We ran DFT-r2SCAN on intermetallic Ta2RuAu [I4/mmm] and found that its Fermi-level density of states is 0.68 per eV per atom.